Simulation summary

compound, symmetry, system, theory, remark, result
triclinic TaSnGaO₆, "P1̄, No. 2", -, r2SCAN+rVV10, -, E_f -2.46 eV atom⁻¹
(001) tetragonal Ga₂Ge₂Te surface, "I4₁/amd, No. 141", -, DFT (r2SCAN), -, specific surface energy 0.64 J/m²
SbAsS3, P-1, -, DFT (r2SCAN), -, net spin moment 0.00 μ_B/atom
monoclinic CuLu₃O₅, "P2₁/m, No. 11", -, DFT (r2SCAN), -, mass per unit volume 8.61 g/cc; energy above the convex hull of competing phases 105 meV/atom; cohesive energy Ec 6.65 eV atom⁻¹
(0001) rhombohedral SnZn₂Sb₂Te surface, "R3m, No. 160", -, r2SCAN+rVV10, -, specific surface energy 0.41 J/m²
BaTi2O4, Cm, -, r2SCAN+U, the magnetic order is undecided, net spin moment 0.02 μ_B/atom
Bi2Mg10Te7, C2, (62-1) surface, r2SCAN+rVV10, -, specific surface energy 0.49 J/m²
cubic CoMnLiGe, "F4̄3m, No. 216", -, DFT (r2SCAN), -, bulk modulus B0 111 GPa